{"formula": "bare copper(111)", "case": "reaction Si(NCO)4 → Si(NCO)3* + NCO* at a full inhibitor layer of aniline (bound by aniline → C6H6N* + ½ H2; 5.4 per nm²), 1.48 nm² cell, gas at 10 Pa", "xc": "transition-state theory on rev-vdW-DF2//r2SCAN+rVV10", "remark": "not checked against measurements; a surface atom is drawn up, over an unknown barrier; from a constrained structure, not a true saddle; its electronic state is in doubt; with estimated vibrations", "log10 of the first-order rate constant for reaction of the adsorbed species, in s⁻¹, at 250 °C": -19.1}
{"formula": "amorphous InGaZnO4 with 6.9 OH per nm²", "case": "reaction Hf(NEtMe)4 → Hf(NEtMe)3* + NEtMe* (Hf(NEtMe)4 = tetrakis(ethylmethylamido)hafnium), 2.33 nm² cell, gas at 10 Pa", "xc": "transition-state theory on r2SCAN+rVV10", "remark": "this method missed its lab check on sticking probabilities; a higher saddle may lie on the way; a lower path may exist; includes a rearrangement of the surface; one patch of a glass that a learned potential made; the adsorbed molecule has a nearly broken bond; the slab has a lower form; with estimated vibrations", "log₁₀ of the Arrhenius prefactor for the surface reaction starting from the adsorbed state, in s⁻¹, at 250 °C": 12.8, "log10 of the first-order rate constant for reaction of the adsorbed species, in s⁻¹, at 250 °C": 2.2}
{"formula": "amorphous HfO2 surface with an OH density of 6.7 nm⁻²", "case": "reaction HfCl4 → HfCl3* + Cl* at a full inhibitor layer of 1,2-ethanedithiol (bound by ethanedithiol + OH* → C2H5S2* + H2O; 3.3 per nm²), less one molecule per cell,, 1.19 nm² cell", "xc": "ωB97M-V//r2SCAN+rVV10", "remark": "not checked against measurements; one patch of a glass that a learned potential made; the inhibitors move aside, over an unknown barrier; the top may be a constrained point on the way into the layer", "TS energy relative to separated reactants [eV]": -0.97, "ΔETS, inhibited minus uninhibited surface, each at its best site [eV]": 1.58}
{"formula": "amorphous Si3N4 with 4.3 NH2 and 4.3 NH per 100 Å² of surface", "case": "reaction N-H* + Ru(tmm)(CO)3 → N-Ru(CO)3(tmm·H)* (Ru(tmm)(CO)3 = tricarbonyl(trimethylenemethane)ruthenium) at a full inhibitor layer of octylphosphonic acid (bound by OctPO3H2 + NH2* → PC8H18O3* + NH3; 4.3 per nm²), less one molecule per cell,, 1.16 nm² cell, gas at 10 Pa", "xc": "transition-state theory on optB88-vdW//r2SCAN+rVV10", "remark": "not checked against measurements; a lower path may exist; energies may be too low, as the slab itself rearranged; from a constrained structure, not a true saddle; its edge-sharing tetrahedra may be unusually reactive; one patch of a glass that a learned potential made; the reference layer relaxed to a lower form; the slab has a lower form; with estimated vibrations", "log10 of the first-order rate constant for reaction of the adsorbed species, in s⁻¹, at 250 °C": -44.5}
{"formula": "Ge(100)-(2×1):H with one H per dimer atom", "case": "reaction Ge-H* + MoO2Cl2 → Ge-(MoO2Cl2·H)*, 1.28 nm² cell", "xc": "r2SCAN+rVV10", "dTS(H–Mo) of the bond formed in the reaction [angstrom]": 1.78, "dTS(O–Ge) of the bond formed in the reaction [angstrom]": 2.15, "Ge–H separation at the saddle point for the bond that breaks [angstrom]": 1.86, "TS imaginary frequency (lower bound) [cm-1]": 110}
{"formula": "clean (100) surface of TiN", "case": "reaction [C6H6N]* + SiH3(NSi2H6) → NSi2H6* + [C6H6N]SiH3 at a full inhibitor layer of aniline (bound by aniline → C6H6N* + ½ H2; 4.5 per nm²), 1.78 nm² cell", "xc": "optB88-vdW//r2SCAN+rVV10", "remark": "not checked against measurements; other bonds change too", "energy of the adsorbed products relative to the separated reactants [eV]": 2.08, "net reaction energy with reactants and products at infinite separation [eV]": 0.93}
{"formula": "bare Mo(110)", "case": "Mo(CO)6 adsorbed on a full inhibitor layer of acetic acid (bound by AcOH → C2H3O* + O* + ½ H2; 3.9 per nm²), less one molecule per cell,, 1.54 nm² cell, gas at 10 Pa", "xc": "transition-state theory on optB88-vdW//r2SCAN+rVV10", "remark": "not checked against measurements; with estimated vibrations", "log10 of the fractional coverage of physisorbed or chemisorbed intact molecules in equilibrium with the gas at 250 °C, not counting reactions": -4.9}
{"formula": "bare ruthenium(0001)", "case": "reaction Hf(NMe2)4 → Hf(NMe2)3* + NMe2* (Hf(NMe2)4 = tetrakis(dimethylamido)hafnium) at a full inhibitor layer of p-toluidine (bound by toluidine → C7H8N* + ½ H2; 1.9 per nm²), 1.57 nm² cell", "xc": "rev-vdW-DF2//r2SCAN+rVV10", "remark": "not checked against measurements; from a constrained structure, not a true saddle; the inhibitors move aside, over an unknown barrier", "TS energy relative to separated reactants [eV]": 1.21, "energy barrier with respect to the adsorbed state [eV]": 1.92, "ΔETS, inhibited minus uninhibited surface, each at its best site [eV]": 3.76}
{"formula": "bare tungsten(110)", "case": "reaction MoCl5 → MoCl5* (between the inhibitors) at a full inhibitor layer of 1-octanethiol (bound by OctSH → C8H17S* + ½ H2; 6.1 per nm²), less one molecule per cell,, 1.48 nm² cell, gas at 10 Pa", "xc": "transition-state theory on optB88-vdW//r2SCAN+rVV10", "remark": "not checked against measurements; from a constrained structure, not a true saddle; the adsorbed precursor is ionized, so this holds only at about one per cell; the inhibitors move aside, over an unknown barrier; the top may be a constrained point on the way into the layer; with estimated vibrations", "Arrhenius activation energy of the reaction from the adsorbed state at 400 °C [eV]": 0.70, "log10 of the first-order rate constant for reaction of the adsorbed species, in s⁻¹, at 400 °C": 6.9}
{"formula": "Cu2O(100) with a bridging OH density of 5.6 nm⁻², as a model of the native oxide on Cu", "case": "reaction O-H* + HfCl4 → O-HfCl3* + HCl at a full inhibitor layer of acetylacetone (enol) (bound by Hacac + OH* → C5H7O2* + H2O; 2.8 per nm²), less one molecule per cell,, 1.43 nm² cell", "xc": "optB88-vdW//r2SCAN+rVV10", "remark": "not checked against measurements; the inhibitors move aside, over an unknown barrier", "TS energy relative to separated reactants [eV]": -0.73, "energy barrier with respect to the adsorbed state [eV]": 1.12, "ΔETS, inhibited minus uninhibited surface, each at its best site [eV]": -0.05, "energy of the adsorbed products relative to the separated reactants [eV]": -0.97, "net reaction energy with reactants and products at infinite separation [eV]": -0.81}
{"formula": "bare Pt(111)", "case": "reaction [C4H7O]* + Hf(NMe2)4 → NMe2* + [C4H7O]Hf(NMe2)3* (Hf(NMe2)4 = tetrakis(dimethylamido)hafnium) at a full inhibitor layer of butanal (bound by butanal → C4H7O* + ½ H2; 5.4 per nm²), 1.67 nm² cell, gas at 10 Pa", "xc": "transition-state theory on rev-vdW-DF2//r2SCAN+rVV10", "remark": "not checked against measurements; a structure isn't fully relaxed; from a constrained structure, not a true saddle; the final products' energy is unknown; the reference layer relaxed to a lower form; with estimated vibrations", "log10 of net reaction events per site per second at 150 °C, disregarding competing reactions": -41.1, "log10 of net reaction events per site per second at 250 °C, disregarding competing reactions": -34.4, "log10 of net reaction events per site per second at 350 °C, disregarding competing reactions": -29.9}
{"formula": "bare cobalt(0001)", "case": "reaction [C2H5O]* + MoCl5 → Cl* + [C2H5O]MoCl4* at a full inhibitor layer of ethanol (bound by EtOH → C2H5O* + ½ H2; 5.4 per nm²), 1.47 nm² cell", "xc": "optB88-vdW//r2SCAN+rVV10", "remark": "not checked against measurements; its electronic state is in doubt", "energy of the adsorbed products relative to the separated reactants [eV]": -1.19}
{"formula": "Si(100)-(2×1), with one H on each dimer atom, carrying the product of Si-H* + Mo(NMe2)4 → Si-Mo(NMe2)3* + HNMe2", "case": "H2 adsorbed, 1.18 nm² cell", "xc": "r2SCAN+rVV10", "remark": "the precursor's own reaction is doubtful", "Δμz of the cell on adsorption, with z along the outward normal and positive meaning positive end outward [e Å]": -0.06, "ZPE correction to the adsorption energy [eV]": 0.19, "molar entropy of adsorption (harmonic) at 250 °C and 1 bar [J/(mol K)]": -131}
{"formula": "model ruthenium native oxide, disordered RuO2 on Ru(0001), OH density 3.8 per nm²", "case": "H2 adsorbed on a full inhibitor layer of butanethiol (bound by BuSH + OH* → C4H9S* + H2O; 3.8 per nm²), 1.57 nm² cell", "xc": "rev-vdW-DF2//r2SCAN+rVV10", "remark": "r2SCAN+rVV10 missed its lab check on layers' densities and losses; a structure isn't fully relaxed; its electronic state is in doubt; one patch of a glass that a learned potential made", "E_ads of the molecule (negative = bound) [eV]": -0.27}
{"formula": "SiOCH model surface of methylated a-SiO2 (2.8 Si-CH3/nm², 1.4 OH/nm²)", "case": "reaction O-H* + Ir(MeCp)(chd) → O-Ir(chd)* + MeCpH (Ir(MeCp)(chd) = (1,3-cyclohexadiene)(methylcyclopentadienyl)iridium), 1.45 nm² cell, gas at 10 Pa", "xc": "transition-state theory on HSE06-D3(BJ)//r2SCAN+rVV10", "remark": "r2SCAN+rVV10 missed its lab check on sticking probabilities; one patch of a glass that a learned potential made; the slab may have a lower form", "Arrhenius activation energy of the reaction from the adsorbed state at 250 °C [eV]": 1.59, "log10 of the first-order rate constant for reaction of the adsorbed species, in s⁻¹, at 250 °C": -2.6, "log10 of the reverse rate constant in s⁻¹ at 250 °C": 7.6, "log10 of the reactive uptake coefficient at 250 °C": -13.7}
{"formula": "hydroxylated monoclinic ZrO2(-111), with 4.5 bridging OH per nm², carrying the product of Ru(dmbd)(CO)3 → Ru(dmbd)(CO)2* + CO", "case": "H2 adsorbed, 1.33 nm² cell", "xc": "transition-state theory on r2SCAN+rVV10", "remark": "not checked against measurements", "Arrhenius Ea for molecular desorption at 250 °C [eV]": 0.10, "log10 of the frequency factor for molecular desorption in s⁻¹ at 250 °C": 14.0, "log10 of the molecular desorption rate constant in s⁻¹ at 150 °C": 12.8, "log10 of the molecular desorption rate constant in s⁻¹ at 250 °C": 13.0}